Simulation summary

formula; system; functional; remark; electronic energy of reaction [eV]; reaction free energy at 200 °C with each gas at 1 bar [eV]; reaction free energy at 300 °C with each gas at 1 bar [eV]; reaction free energy at 400 °C with each gas at 1 bar [eV]
reaction 3 WO2Cl2(g) + 2 CH3CH2I(g) → W(s) + 2 WOCl3(g) + 4 CO(g) + 4 H2(g) + 2 HI(g); -; r2SCAN+rVV10//rev-vdW-DF2; this method missed its lab check, putting depositions too far uphill; 10.79; 4.94; 3.97; 2.98
reaction 1/2 [RuF5]2(g) + 7/4 Si2H6(g) → RuSi(s) + 5/2 SiH2F2(g) + 11/4 H2(g); -; r2SCAN+rVV10//rev-vdW-DF2; this method missed its lab check, putting depositions too far uphill; -11.20; -12.94; -13.28; -13.62
reaction Ni(Me-amd)2(g) + 2 SiH(CH3)3(g) → Ni(s) + 2 [CH3][N]1[SiH]2[N]([CH3])[C]12[CH3](g) + 3 C2H6(g); Me-amd: N,N'-dimethylacetamidinate; r2SCAN+rVV10//rev-vdW-DF2; this method missed its lab check, putting depositions too far uphill; 1.67; 0.41; 0.14; -0.12
reaction Ru(acac)3(g) + Al(CH3)3(g) → RuAl(s) + Hacac(g) + 2 CH3CCC(CH3)O(g) + 3/2 HCHO(g) + 3/2 CH4(g) + 1/2 H2O(g); Hacac: acetylacetone (enol), acac: acetylacetonate; optB88-vdW//rev-vdW-DF2; this method missed its lab check, putting depositions too far uphill; 3.76; -0.05; -0.78; -1.50
the reaction 7 AlH3(N(CH3)3)(g) + ZrCl4(g) → ZrAl3(s) + 4 AlH2Cl(g) + 7 N(CH3)3(g) + 13/2 H2(g); -; RPBE//rev-vdW-DF2; this method missed its lab check, putting depositions too far uphill; 1.32; -5.16; -6.39; -7.62
net deposition reaction of TiSi2(s) from Ti(CH3CH(CH3)O)4(g) and 4 SiH3Cl(g), releasing 4 CH3C(CH3)O(g), 2 SiCl2(g) and 8 H2(g); -; rev-vdW-DF2; this method missed its lab check, putting depositions too far uphill; 7.77; 0.88; -0.35; -1.58
reaction of 2 Ni(PF3)4(g) with 4 SiHCl3(g) to give Ni2Si(s), 3 SiCl4(g), 8 PF3(g) and 2 H2(g); -; rev-vdW-DF2; this method missed its lab check, putting depositions too far uphill; 2.20; -3.23; -4.24; -5.22